ScInO3 (R-3), neutral In vacancy, 40-atom cell, from the pure elements | AM05 (remark: doubtful: it includes the strain energy of another functional's geometry) | defect formation energy: 8.59 eV